Simulation summary

crystal, system, functional, largest lasting moment of a d shell in the paramagnet [μB], largest instantaneous moment of a d shell [μB]
B2 NiMn, +4.5% uniaxial strain along [111], PBEsol+DMFT, 3.686, 3.809